Calculated properties

Crystal  System  Theory  Remark  ML thickness (top atom of uncoated substrate to top atom of film, leaving out H) [Å]
pristine (0001) facet of Ru  ordered monolayer of the alcohol C10H5F17O (R-OH → RO* + ½ H2, R = 1H,1H,2H,2H-perfluorodecyl), areal density 3.17 nm⁻², 2-molecule supercell  rev-vdW-DF2  this kind of calculation missed its lab check  13.0
unpassivated θ-TaN(0001), Ta-terminated  ordered monolayer of the thiol C4H10S (R-SH → RS* + ½ H2, R = butyl), areal density 3.84 nm⁻², 2-molecule supercell  rev-vdW-DF2  this kind of calculation missed its lab check  5.5
hydroxylated α-Al2O3(0001) surface with 15.3 bridging OH groups per nm²  ordered monolayer of the silanetriol C11H24O3Si (O-H* + R-Si(OH)3 → O-Si(OH)2R* + H2O, R = undec-10-enyl), areal density 5.11 nm⁻², 1-molecule supercell  rev-vdW-DF2  this kind of calculation missed its lab check; the silanes aren't cross-linked  15.6
bare RuO2(110)  ordered monolayer of the sulfonic acid C4H10O3S (R-SO3H → RSO3* + H*, R = butyl, H* on a surface anion), 2.55 molecules per nm², 1 per cell  rev-vdW-DF2  this kind of calculation missed its lab check; r2SCAN+rVV10's magnetism here may be an artefact; without spin, though the layer may be magnetic  4.0
pristine (111) facet of Ni  ordered monolayer of the amine C18H39N (R-NH2 → RNH2*, R = octadecyl), areal density 5.5 nm⁻², 2-molecule supercell  rev-vdW-DF2  this kind of calculation missed its lab check  23.5
bare GaN(10-10) surface  ordered monolayer of the thiol C6H5F9S (R-SH → RS* + H*, R = 1H,1H,2H,2H-perfluorohexyl, H* on a surface anion), areal density 3.04 nm⁻², 1-molecule supercell  rev-vdW-DF2  this kind of calculation missed its lab check  8.6
bare RuAl(110) surface  ordered monolayer of the amine C10H6F17N (R-NH2 → RNH2*, R = 1H,1H,2H,2H-perfluorodecyl), areal density 2.66 nm⁻², 1-molecule supercell  rev-vdW-DF2  this kind of calculation missed its lab check; r2SCAN+rVV10's magnetism here may be an artefact  11.3
bare rutile GeO2(110)  ordered monolayer of the amine C6H7N (R-NH2 → RNH2*, R = phenyl), areal density 2.8 nm⁻², 1-molecule supercell  rev-vdW-DF2  this kind of calculation missed its lab check; sensitive to the slab's thickness  3.3